compound, symmetry, functional, result
Ba4BiAsO, I4mm, QSGW with the vertex, bandgap E_g (QSGW + vertex) 1.62 eV; E_g^dir (QSGW + vertex) 1.62 eV
ordered Mg0.4Cd0.2Zn0.4Se, "I-4m2, no. 119", DFT (r2SCAN), ρ_calc 4.51 g/cm^3; signed distance to the hull of all other phases (positive above) 15 meV atom⁻¹; E_coh per atom 3.08 eV/atom
Sr2CuGa, R3m, optB86b-vdW, formation enthalpy -0.3 eV/atom
Y4P3, "R-3m, no. 166", optB86b-vdW, magnetic moment per atom 0.0 μB per atom
CdVO3Cl, "Pnma, no. 62", r²SCAN+rVV10, magnetic moment per atom 0.0 μB per atom
Ho5Pt2Te2, "Cmcm, no. 63", hybrid DFT (HSE06), formation enthalpy -1.2 eV/atom
Hf4Se, "I-42d, no. 122", DFT (r2SCAN), V/N 21 Å³ per atom
CoPbGe, "F-43m, no. 216", DFT (PBEsol), modulus of rigidity 16 GPa; Young's modulus of elasticity 45 GPa